Simulation summary

gaseous InCl2(hfac), name: dichloro(hexafluoroacetylacetonato)indium | G0W0@ωB97X-D3(BJ)//ωB97X-D3(BJ) (remark: not checked against measurements) | binding energy of occupied level 32 counted down from the HOMO, degenerate levels counted once 38.8 eV